[transition-state theory on HSE06-D3(BJ)//r2SCAN+rVV10] otherwise H-covered Si(001)-2×1, with one Ga atom in the nearest like top site that isn't bonded to the site, reaction SiH2Cl2(g) → SiH2Cl* + Cl* (dissociative adsorption) at the two atoms of one dimer (bare Si and bare Si), no H on Ga, 2.36 nm² cell (remark: r2SCAN+rVV10 missed its lab check on barriers): log10 of the rate of crossing the barrier in s⁻¹ (from the gas at 1 Torr, per free site, 600 °C) = 4.0, log10 of the rate of crossing the barrier in s⁻¹ (from the gas at 1 Torr, per free site, 800 °C) = 3.5, log10 of the rate of crossing the barrier in s⁻¹ (from the gas at 1 Torr, per free site, 1000 °C) = 3.3, log10 of the rate constant of crossing the barrier in s⁻¹ (from the adsorbed state, 400 °C) = 11.1, log10 of the rate constant of crossing the barrier in s⁻¹ (from the adsorbed state, 600 °C) = 11.3, log10 of the rate constant of crossing the barrier in s⁻¹ (from the adsorbed state, 800 °C) = 11.4
[ωB97X-D3(BJ)] gas-phase ligand exchange Pt(CH3)3Cp + AlH3 → PtH(CH3)2Cp + AlH2(CH3): transition-state entropy at 298 K and 1 bar (relative to the separated reactants, singlet path, step 1 of 2) = -181.6 J/(mol K), zero-point contribution to the transition-state enthalpy (relative to the separated reactants, singlet path, step 1 of 2) = 11.4 kJ/mol
[PBEsol] germanium-alloyed rutile TiO2 containing 4 Ge in place of Ti per 8 formula units, T = 0 K, constant strain, monodomain, one unstressed quasi-random cell of Cm symmetry, axes as in the ideal rutile cell with a ≤ b (remark: the same calculation in r2SCAN+rVV10 missed its lab check; the cell is polar, so this may be a frozen ferroelectric's response; undoped rutile TiO2 comes out much too soft): mean static permittivity = 43.3, static permittivity along a = 45.3, static permittivity along b = 45.3, static permittivity along c = 39.3
[harmonic transition-state theory on optB88-vdW//rev-vdW-DF2] the reaction cyclo[CH(SiH3)CHCHCHCH]* → (Cp)* + SiH3* on Si-terminated CoSi2(111) (remark: the same calculation in rev-vdW-DF2 missed its lab check on barriers): log10 of the forward rate constant in s⁻¹ (200 °C) = 1.7, log10 of the forward rate constant in s⁻¹ (300 °C) = 3.8, log10 of the forward rate constant in s⁻¹ (400 °C) = 5.2, log10 of the backward rate constant in s⁻¹ (300 °C, per site at unit coverages) = -1.2, log10 of the reaction probability per collision from the gas (300 °C) = -7.8
[LAK on r2SCAN geometries] amorphous InGaZnO_x (In/Ga/Zn molar ratio 1/1/2), Zn atom (bonded to 4 O; 3.82 Å from the defect) at interstitial H (charge -1; as H on metal; nearest metals Zn at 1.7 Å, Zn at 1.7 Å, Zn at 2.7 Å, In at 2.9 Å and Zn at 3.0 Å) (remark: such values missed their lab check; a learned potential made the glass; usually not the lowest form at this charge): quadrupole coupling C_Q of ⁶⁷Zn = 18.1 MHz
[r2SCAN] amorphous In-Ga oxide (In:Ga = 1:2), In atom (bonded to 6 O; 3.95 Å from the defect) at interstitial H (charge -1; as H on metal; nearest metals In at 1.8 Å, Ga at 2.1 Å, Ga at 3.1 Å, Ga at 3.4 Å and Ga at 3.7 Å) (remark: such values missed their lab check, which had only other elements; a learned potential made the glass; usually not the lowest form at this charge): quadrupole coupling C_Q of ¹¹⁵In = 93 MHz, field-gradient asymmetry η = 0.77
[RPBE//r2SCAN+rVV10] initially bare NiAl(110), after adsorbing 13.0 H per nm², 0.92 nm² cell (remark: r2SCAN+rVV10 missed its lab check on level shifts): work function = 4.31 eV, change in work function from the unmodified surface = -0.31 eV
[HSE06] H-decorated O vacancy near the interface of amorphous Al2O3 on amorphous InGa3Zn2O8, z = 0.7 Å into amorphous Al2O3, with z = 0 at interface 1 (remark: one site in one model; a lower structure may be missing; the passivant doesn't stay bonded at the defect; binding against interstitial H probably comes from the glass's unlike sites, not an attraction; includes a wider rearrangement of the stack; not checked against measurements): binding energy (positive if bound) relative to interstitial H 4.1 Å into the amorphous Al2O3 (Fermi level at mid-gap of amorphous InGa3Zn2O8) = 0.72 eV
[rev-vdW-DF2] elementary step CCN* → CN* + C* on the Al-terminated (110) surface of γ-phase TiAl: C-C distance in the transition state (breaking bond) = 2.16 Å, magnitude of the transition state's imaginary frequency (rigid slab) = 375 cm-1, net Bader charge on the adsorbate in the transition state = -3.93 e, zero-point correction to the forward barrier = -0.04 eV
[rev-vdW-DF2] atomic O adsorbed on Si-terminated C54-TiSi2(111) precovered with 13.2 Si per nm², 1.36 nm² cell (remark: the search may have missed a lower arrangement of the layer): net Bader charge on the adsorbate = -1.62 e, work function change on adsorption = 0.01 eV, highest harmonic wavenumber of the adsorbate = 650 cm-1
[PBEsol + defect scattering theory] Ni2Al3 [P-3m1], W on Ni's site (remark: not checked against measurements): residual resistivity in the dilute limit (averaged over directions) = 54.0 μΩ cm per at.%
[PBE0-D3(BJ)/SMD//B3LYP-D4 with no outer waters] aqueous ligand substitution [MoO(O2)2(H2O)2] + H2O2 → [MoO(H2O2)(O2)2(H2O)] + H2O, ligand, in any protonation state: peroxide (remark: not checked against measurements, and ωB97M-V/SMD's mean absolute error on binding constants is 8.1 log units): log10 of the equilibrium constant at 25 °C = -2.5